Computed values

intermetallic Fe3CoNi3 (space group R3m), (11-20) face, 3.7 Å thick by MEAM (force field) -> surface energy 2.15 J/m²
calcium palladium nickel boride CaPdNi3B (space group P6/mmm), substitutional Ga on the B site (Ga_B), 1 of 6 replaced by PBEsol -> energy of substitution 1.54 eV
intermetallic Co3PdNi2 (space group P-6m2), neutral Co on the Pd site (Co_Pd), 54 atoms per supercell by PBEsol -> mean density of states in a window of roughly ±0.4 eV centred on EF 1.113 states/eV per atom, spin polarization around the Fermi energy -69.02 %, total spin magnetic moment of the cell 62.01 μ_B, max. atomic spin moment ms 1.794 μ_B
PdAgS4 (space group P2/c), (010) surface, 3.9 Å film by HISS (remark: doubtful: it includes the strain energy of another functional's geometry) -> surface energy 0.09 J/m²
ordered Mg0.25Cd0.25Zn0.5O (space group Pmm2), neutral vacant Zn site (Va_Zn), 32-atom supercell, elemental reference states by r2SCAN -> defect formation energy 6.39 eV
barium strontium platinum silicide BaSrPtSi (space group R3m), (11-20) face, 6.4 Å thick by r2SCAN+SOC -> electron work function 2.61 eV
Au3In4Bi3 (space group P3m1), (11-20) surface, 4.4 Å film by HSE12 (remark: doubtful) -> calculated band gap 0.41 eV
scandium manganese ruthenium silicide ScMnRuSi2 (space group I-4m2), (100) face, 7.7 Å thick by PBEsol -> surface energy 2.30 J/m²